Simulation summary

- Cu2CdSiSeS3 in #31, chemically disordered alloy: HSE06 hybrid DFT theoretical fundamental gap including spin–orbit effects 2.12 eV, theoretical bowing parameter b of the energy gap 0.08 eV
- (YxLu1−x)2O3 (x = 0.104) in #206, chemically disordered alloy: HSE06 hybrid DFT theoretical fundamental gap including spin–orbit effects 5.18 eV, theoretical bowing parameter b of the energy gap 0.15 eV, SOC-corrected bandgap bowing parameter 0.33 eV
- BPxAs1−xO4 (x = 0.762) in #82, chemically disordered alloy: HSE06 hybrid DFT theoretical fundamental gap including spin–orbit effects 7.77 eV